{"formula": "LaMnO3", "sg": "Pnma", "xc": "r²SCAN+U", "5d orbital population per La atom (occupied states)": 1.1, "mean energy of the filled lanthanum 5d states measured from the Fermi level [eV]": -4.64, "4f orbital population per La atom (occupied states)": 0.2, "mean energy of the filled lanthanum 4f states measured from the Fermi level [eV]": -3.72, "3d orbital population per Mn atom (occupied states)": 4.9, "mean energy of the filled manganese 3d states measured from the Fermi level [eV]": -4.51}
{"formula": "MnTb7I12", "sg": "R-3", "xc": "r²SCAN+rVV10", "5d orbital population per Tb atom (occupied states)": 2.1, "3d orbital population per Mn atom (occupied states)": 5.5, "normalized first moment of the occupied Mn 3d projected density of states about the VBM [eV]": -2.45, "5p orbital population per I atom (occupied states)": 5.3, "normalized first moment of the occupied I 5p projected density of states about the VBM [eV]": -4.26}
{"formula": "Sr4AuGa3", "sg": "Pmm2", "xc": "r2SCAN", "5d orbital population per Au atom (occupied states)": 9.7, "mean energy of the filled gold 5d states measured from the Fermi level [eV]": -4.87, "4s orbital population per Ga atom (occupied states)": 1.5, "mean energy of the filled gallium 4s states measured from the Fermi level [eV]": -5.97, "4p orbital population per Ga atom (occupied states)": 2.9, "mean energy of the filled gallium 4p states measured from the Fermi level [eV]": -1.55}
{"formula": "AmCdCsTe3", "sg": "Cmcm", "xc": "r²SCAN+rVV10", "5p orbital population per Cs atom (occupied states)": 6.0, "mean energy of the filled cesium 5p states measured from the Fermi level [eV]": -8.63, "4d orbital population per Cd atom (occupied states)": 10, "mean energy of the filled cadmium 4d states measured from the Fermi level [eV]": -8.65, "6d orbital population per Am atom (occupied states)": 2.1, "5f orbital population per Am atom (occupied states)": 6.6}
{"formula": "NH4CsBr2", "sg": "I4_1/amd", "xc": "r2SCAN", "4p orbital population per Br atom (occupied states)": 5.8, "normalized first moment of the occupied Br 4p projected density of states about the VBM [eV]": -0.35}
{"formula": "GaCrRu2", "sg": "P4/mmm", "xc": "r2SCAN", "4p orbital population per Ga atom (occupied states)": 2.1, "mean energy of the filled gallium 4p states measured from the Fermi level [eV]": -4.02}
{"formula": "CaGdPd4In2", "sg": "P-6m2", "xc": "r2SCAN", "5s orbital population per In atom (occupied states)": 1.3, "mean energy of the filled indium 5s states measured from the Fermi level [eV]": -5.85, "5p orbital population per In atom (occupied states)": 2.1, "mean energy of the filled indium 5p states measured from the Fermi level [eV]": -2.75}
{"formula": "YDy2Cs3S6", "sg": "C2/m", "xc": "r²SCAN+rVV10", "5p orbital population per Cs atom (occupied states)": 5.9, "normalized first moment of the occupied Cs 5p projected density of states about the VBM [eV]": -8.00, "5d orbital population per Dy atom (occupied states)": 1.8, "4d orbital population per Y atom (occupied states)": 1.7, "3p orbital population per S atom (occupied states)": 4.9, "normalized first moment of the occupied S 3p projected density of states about the VBM [eV]": -1.38}
{"formula": "AgCuBaSb2", "sg": "P4/nmm", "xc": "r²SCAN+rVV10", "5p orbital population per Ba atom (occupied states)": 6.0, "mean energy of the filled barium 5p states measured from the Fermi level [eV]": -13.53, "3d orbital population per Cu atom (occupied states)": 9.8, "mean energy of the filled copper 3d states measured from the Fermi level [eV]": -3.13, "4d orbital population per Ag atom (occupied states)": 9.9, "mean energy of the filled silver 4d states measured from the Fermi level [eV]": -4.73}
{"formula": "Tl2AuFr", "sg": "Cmcm", "xc": "r2SCAN", "5d orbital population per Au atom (occupied states)": 9.7, "mean energy of the filled gold 5d states measured from the Fermi level [eV]": -4.24, "6s orbital population per Tl atom (occupied states)": 1.7, "mean energy of the filled thallium 6s states measured from the Fermi level [eV]": -6.05, "6p orbital population per Tl atom (occupied states)": 1.8, "mean energy of the filled thallium 6p states measured from the Fermi level [eV]": -2.51}
{"formula": "Y2Pd3AgSi4", "sg": "P-4m2", "xc": "r2SCAN", "3p orbital population per Si atom (occupied states)": 3.0, "mean energy of the filled silicon 3p states measured from the Fermi level [eV]": -3.57}
{"formula": "Hf3Ag4", "sg": "I4/mmm", "xc": "r2SCAN", "5d orbital population per Hf atom (occupied states)": 3.1, "mean energy of the filled hafnium 5d states measured from the Fermi level [eV]": -1.96, "4d orbital population per Ag atom (occupied states)": 9.7, "mean energy of the filled silver 4d states measured from the Fermi level [eV]": -5.52}
{"formula": "Co4La3Ge4", "sg": "C2/m", "xc": "r2SCAN", "5d orbital population per La atom (occupied states)": 2.2, "mean energy of the filled lanthanum 5d states measured from the Fermi level [eV]": -2.35, "4f orbital population per La atom (occupied states)": 0.2, "mean energy of the filled lanthanum 4f states measured from the Fermi level [eV]": -1.53, "3d orbital population per Co atom (occupied states)": 7.8, "mean energy of the filled cobalt 3d states measured from the Fermi level [eV]": -2.08}
{"formula": "Sr8AsP3Br4", "sg": "R-3m", "xc": "r²SCAN+rVV10", "4s orbital population per As atom (occupied states)": 1.8, "normalized first moment of the occupied As 4s projected density of states about the VBM [eV]": -8.69, "4p orbital population per As atom (occupied states)": 5.0, "normalized first moment of the occupied As 4p projected density of states about the VBM [eV]": -0.54, "3p orbital population per P atom (occupied states)": 5.0, "normalized first moment of the occupied P 3p projected density of states about the VBM [eV]": -0.62}
{"formula": "Al10Mn2U", "sg": "Cmcm", "xc": "r2SCAN", "3p orbital population per Al atom (occupied states)": 2.1, "mean energy of the filled aluminum 3p states measured from the Fermi level [eV]": -3.95}
{"formula": "C5H10ClN3", "sg": "P2_12_12_1", "xc": "r²SCAN+rVV10", "2p orbital population per C atom (occupied states)": 2.9, "normalized first moment of the occupied C 2p projected density of states about the VBM [eV]": -4.65, "1s orbital population per H atom (occupied states)": 0.6, "normalized first moment of the occupied H 1s projected density of states about the VBM [eV]": -5.79, "2p orbital population per N atom (occupied states)": 3.5, "normalized first moment of the occupied N 2p projected density of states about the VBM [eV]": -5.32}
{"formula": "Cu2Pd2Nb", "sg": "C2/m", "xc": "r2SCAN", "4d orbital population per Nb atom (occupied states)": 4.3, "mean energy of the filled niobium 4d states measured from the Fermi level [eV]": -2.90, "4d orbital population per Pd atom (occupied states)": 9.2, "mean energy of the filled palladium 4d states measured from the Fermi level [eV]": -3.57, "3d orbital population per Cu atom (occupied states)": 9.7, "mean energy of the filled copper 3d states measured from the Fermi level [eV]": -3.02}
{"formula": "Bi2CrSe4Cl", "sg": "C2/m", "xc": "r²SCAN+rVV10", "6s orbital population per Bi atom (occupied states)": 1.9, "normalized first moment of the occupied Bi 6s projected density of states about the VBM [eV]": -10.35, "6p orbital population per Bi atom (occupied states)": 2.2, "3d orbital population per Cr atom (occupied states)": 4.7, "normalized first moment of the occupied Cr 3d projected density of states about the VBM [eV]": -2.08, "4p orbital population per Se atom (occupied states)": 4.5}
{"formula": "C11H9F3N4O7S", "sg": "P-1", "xc": "r²SCAN+rVV10", "2p orbital population per C atom (occupied states)": 2.6, "normalized first moment of the occupied C 2p projected density of states about the VBM [eV]": -5.08, "1s orbital population per H atom (occupied states)": 0.7, "normalized first moment of the occupied H 1s projected density of states about the VBM [eV]": -5.77, "2p orbital population per O atom (occupied states)": 4.6, "normalized first moment of the occupied O 2p projected density of states about the VBM [eV]": -2.92}
{"formula": "Ag5Y4La", "sg": "P4/mmm", "xc": "r2SCAN", "5d orbital population per La atom (occupied states)": 2.3, "mean energy of the filled lanthanum 5d states measured from the Fermi level [eV]": -1.60, "4f orbital population per La atom (occupied states)": 0.1, "mean energy of the filled lanthanum 4f states measured from the Fermi level [eV]": -1.40, "4d orbital population per Y atom (occupied states)": 2.1, "mean energy of the filled yttrium 4d states measured from the Fermi level [eV]": -1.90}
{"formula": "NbFeSe2", "sg": "P2_1/c", "xc": "r²SCAN+rVV10", "3d orbital population per Fe atom (occupied states)": 6.7, "mean energy of the filled iron 3d states measured from the Fermi level [eV]": -2.83, "4d orbital population per Nb atom (occupied states)": 4.3, "mean energy of the filled niobium 4d states measured from the Fermi level [eV]": -3.01, "4p orbital population per Se atom (occupied states)": 4.4, "mean energy of the filled selenium 4p states measured from the Fermi level [eV]": -4.07}
{"formula": "Ag2LiIBr2", "sg": "Cmc2_1", "xc": "r²SCAN+rVV10", "4d orbital population per Ag atom (occupied states)": 9.9, "normalized first moment of the occupied Ag 4d projected density of states about the VBM [eV]": -2.27, "5p orbital population per I atom (occupied states)": 5.6, "normalized first moment of the occupied I 5p projected density of states about the VBM [eV]": -1.91, "4p orbital population per Br atom (occupied states)": 5.6, "normalized first moment of the occupied Br 4p projected density of states about the VBM [eV]": -2.63}
{"formula": "ScNiSi2", "sg": "Cmcm", "xc": "r2SCAN", "3d orbital population per Sc atom (occupied states)": 1.9, "mean energy of the filled scandium 3d states measured from the Fermi level [eV]": -2.38, "3d orbital population per Ni atom (occupied states)": 8.9, "mean energy of the filled nickel 3d states measured from the Fermi level [eV]": -2.79, "3p orbital population per Si atom (occupied states)": 3.1, "mean energy of the filled silicon 3p states measured from the Fermi level [eV]": -4.18}
{"formula": "TiAlLa3Se7", "sg": "P6_3", "xc": "r²SCAN+rVV10", "5d orbital population per La atom (occupied states)": 1.8, "4f orbital population per La atom (occupied states)": 0.2, "normalized first moment of the occupied La 4f projected density of states about the VBM [eV]": -2.59, "3p orbital population per Al atom (occupied states)": 1.6, "3d orbital population per Ti atom (occupied states)": 2.8, "normalized first moment of the occupied Ti 3d projected density of states about the VBM [eV]": -1.72}